With PBE, we obtain for bismuth replacing zirconium (Bi_Zr) in ZrHfO₄ in P4̄m2 (1 in 4) a lattice constant a of 3.639 Å, a lattice constant c of 5.340 Å, a mean distance between the dopant and its 4 nearest neighbours of 2.220 Å and a ΔV/V (per-atom volumes) of 3.173 %.